DFT results

formula & space group & case & functional & result \\
\hline
ordered W₀.₈₇₅Mo₀.₁₂₅ & Im3̄m & - & r2SCAN & magnetic moment 0.00 μB per atom \\
lead selenide (Pb₃Se₄) & C2/m & - & r²SCAN+rVV10 & volume per atom 29.3 Å³ per atom \\
Ti₂AuIn intermetallic & I4/mmm & - & PBEsol & magnetic moment 0.00 μB per atom \\
orthorhombic Mn₂B(112) surface & Fddd & - & r2SCAN & surface energy per unit area 2.49 J/m2 \\
Mn2BeAl & F-43m & - & r2SCAN & bulk modulus B 94 GPa \\
MnGeSi₂N₅ & P2₁/m & - & r2SCAN & energy change from FM to the most stable non-FM ordering -119 meV per magnetic atom \\
YFe2GaGe & I4mm & - & revTPSS & largest local moment 1.93 μ_B; net magnetization 0.00 T; absolute value of the spin polarization at EF 0.00 %; energy change from FM to the most stable non-FM ordering -22 meV per magnetic atom \\
Cd3Sb2S & P-6m2 & (10-12) surface & r²SCAN+rVV10 & surface energy per unit area 0.37 J/m2 \\
MnAl(AsO4)2 & P21212 & - & HSE06 & formation energy per atom -1.76 eV per atom \\
Al(AsF₆)F₂ & P1̄ & - & r2SCAN & volume per atom 12.7 Å³ per atom \\
niobium oxide (Nb₇O₈) & Cmmm & - & r²SCANh & volume per atom 12.3 Å³ per atom \\
copper vanadium oxide (Cu₄VO₄) & Immm & - & HSE06 & volume per atom 11.9 Å³ per atom \\
Co2GaGe & P-6m2 & - & r2SCAN & magnetic moment 0.00 μB per atom \\
LaBeAs2 & P4/nmm & - & r2SCAN & formation energy per atom -0.88 eV per atom \\
sodium lead promethium oxide (NaPb₃PmO₅) & Pmna & - & r2SCAN & mass density 7.84 g/cm^3; decomposition energy ΔEd (compound minus competing phases) 37 meV/atom \\
BeAs₂O₆ & P3̄1m & - & HSE06 & HSE06 Young's modulus 194 GPa; modulus of elasticity in shear 73.4 GPa; Heyd–Scuseria–Ernzerhof (HSE06) bulk modulus B 180 GPa \\